Simulation summary

Q: What does ωB97M-V/SMD//B3LYP-D4 give for the second transition state in the aqueous cleavage of the Ge-O bond of Ge(OH)3-OSiH3 (a cluster model of SiGe's oxide) by acetic acid (3 further explicit waters, etchant at 1 mol/L, associative path; at this point: H transfer)?
A: The Ge-O Wiberg bond order (bond to the leaving group) is 0.44, the intrinsic atomic orbital (IAO) charge on the Ge center is 1.72 e and the charge of the departing O atom in the intrinsic atomic orbital basis is -0.91 e.

Q: What does ωB97M-V/SMD//B3LYP-D4 give for the fourth transition state in the aqueous cleavage of the Ge-O bond of Ge(OH)3-OSiH3 (a cluster model of SiGe's oxide) by H2SO4 (3 further explicit waters, etchant at 1 mol/L, its parts already together, associative path; at this point: Ge-O breaks)?
A: The Ge-O Wiberg bond order (bond to the leaving group) is 0.05, the intrinsic atomic orbital (IAO) charge on the Ge center is 1.78 e and the charge of the departing O atom in the intrinsic atomic orbital basis is -0.90 e.

Q: What does ωB97M-V/SMD//B3LYP-D4 give for the second intermediate in the aqueous cleavage of the Ge-O bond of Ge(OH)2F-OSiH3 (a cluster model of SiGe's oxide) by H2O2 (keeping its O-O bond) (3 further explicit waters, etchant at 1 mol/L, associative path; at this point: adduct)?
A: The Ge-O Wiberg bond order (bond to the leaving group) is 0.36, the intrinsic atomic orbital (IAO) charge on the Ge center is 1.78 e and the charge of the departing O atom in the intrinsic atomic orbital basis is -0.84 e.

Task: estimate the ωB97M-V/SMD//B3LYP-D4 result for the GeO2 model cluster GeF3-OGe(OH)3 at the second transition state of its germanium–oxygen bond scission by HF in aqueous medium (3 further explicit waters, etchant at 1 mol/L, associative path; at this point: Ge-O forms).
Answer: Ge-O Wiberg bond order (bond to the leaving group) 0.71, intrinsic atomic orbital (IAO) charge on the Ge center 1.89 e, charge of the departing O atom in the intrinsic atomic orbital basis -0.93 e and WBI(Ge–O, forming) 0.06

Q: What does ωB97M-V/SMD//B3LYP-D4 give for the TS1 structure for attack of HCl on GeH2(SiH3)-OH (a molecular model of SiGe) leading to Ge–O cleavage in water (3 further explicit waters, etchant at 1 mol/L, its parts already together, associative path; at this point: Ge-Cl forms and 2 H transfers)?
A: The Ge-O Wiberg bond order (bond to the leaving group) is 0.61, the intrinsic atomic orbital (IAO) charge on the Ge center is 0.60 e, the charge of the departing O atom in the intrinsic atomic orbital basis is -0.85 e and the WBI(Ge–Cl, forming) is 0.14.

Q: What does ωB97M-V/SMD//B3LYP-D4 give for the intermediate in the aqueous cleavage of the Ge-O bond of Ge(OH)3-OGe(OH)3 (a cluster model of GeO2) by Cl⁻ (3 further explicit waters, etchant at 1 mol/L, associative path; at this point: adduct)?
A: The Ge-O Wiberg bond order (bond to the leaving group) is 0.61, the intrinsic atomic orbital (IAO) charge on the Ge center is 1.64 e, the charge of the departing O atom in the intrinsic atomic orbital basis is -0.94 e and the Wiberg bond order of the new Ge–Cl bond is 0.44.

Q: What does ωB97M-V/SMD//B3LYP-D4 give for the third intermediate in the aqueous cleavage of the Ge-O bond of Ge(OH)F2-OGe(OH)3 (a cluster model of GeO2) by HF (3 further explicit waters, etchant at 1 mol/L, associative path; at this point: adduct)?
A: The Ge-O Wiberg bond order (bond to the leaving group) is 0.39, the intrinsic atomic orbital (IAO) charge on the Ge center is 1.83 e and the charge of the departing O atom in the intrinsic atomic orbital basis is -0.78 e.

Q: What does ωB97M-V/SMD//B3LYP-D4 give for the intermediate in the aqueous cleavage of the Ge-O bond of Ge(OH)3-OSi(OH)3 (a cluster model of SiGe's oxide) by F⁻ (3 further explicit waters, etchant at 1 mol/L, associative path; at this point: adduct)?
A: The Ge-O Wiberg bond order (bond to the leaving group) is 0.59, the intrinsic atomic orbital (IAO) charge on the Ge center is 1.76 e, the charge of the departing O atom in the intrinsic atomic orbital basis is -1.02 e and the Wiberg bond order of the new Ge–F bond is 0.46.

Task: estimate the ωB97M-V/SMD//B3LYP-D4 result for the third intermediate in the aqueous cleavage of the Ge-O bond of Ge(OH)F2-OGe(OH)3 (a cluster model of GeO2) by HF2⁻ (3 further explicit waters, etchant at 1 mol/L, associative path; at this point: adduct).
Answer: Ge-O Wiberg bond order (bond to the leaving group) 0.39, intrinsic atomic orbital (IAO) charge on the Ge center 1.84 e and charge of the departing O atom in the intrinsic atomic orbital basis -0.79 e

Task: estimate the ωB97M-V/SMD//B3LYP-D4 result for the first transition state in the aqueous cleavage of the Ge-O bond of Ge(OH)3-OSiH3 (a cluster model of SiGe's oxide) by OH⁻ (3 further explicit waters, etchant at 1 mol/L, associative path; at this point: Ge-O forms and H transfer).
Answer: Ge-O Wiberg bond order (bond to the leaving group) 0.64, intrinsic atomic orbital (IAO) charge on the Ge center 1.72 e, charge of the departing O atom in the intrinsic atomic orbital basis -1.01 e and WBI(Ge–O, forming) 0.22

Q: What does ωB97M-V/SMD//B3LYP-D4 give for the first transition state in the aqueous cleavage of the Ge-O bond of Ge(GeH3)3-OH (a cluster model of germanium) by HF with H3O⁺ (3 further explicit waters, etchant at 1 mol/L, its parts already together, associative path; at this point: Ge-F forms and H transfer)?
A: The Ge-O Wiberg bond order (bond to the leaving group) is 0.42, the intrinsic atomic orbital (IAO) charge on the Ge center is 0.39 e, the charge of the departing O atom in the intrinsic atomic orbital basis is -0.69 e and the WBI(Ge–F, forming) is 0.17.

Q: What does ωB97M-V/SMD//B3LYP-D4 give for the first TS on the Ge–O cleavage pathway for attack of HF together with H3O⁺ on the GeO2 model cluster Ge(OH)F2-OGe(OH)3 in water (3 further explicit waters, etchant at 1 mol/L, its parts already together, associative path; at this point: Ge-F forms and H transfer)?
A: The Ge-O Wiberg bond order (bond to the leaving group) is 0.80, the intrinsic atomic orbital (IAO) charge on the Ge center is 1.90 e, the charge of the departing O atom in the intrinsic atomic orbital basis is -0.92 e and the WBI(Ge–F, forming) is 0.08.